{"compound": "D1a MoNi4", "method": "PET-OMat-S (machine-learned potential)", "E_form [eV/atom]": -0.10}